Simulation summary

BAl4PSb4 in R3m; r²SCAN; mass density: 4.164 g cm⁻³; avg. NN distance r_NN: 2.471 Å; length of lattice vector a: 4.139 Å; unit cell dimension c: 51.33 Å; average B-site bond length (4 nearest neighbors): 2.442 Å
ZrVO4 in P2/c, no spin; HLE17; DOS within ~0.4 eV of E_F: 0.583 states/eV per atom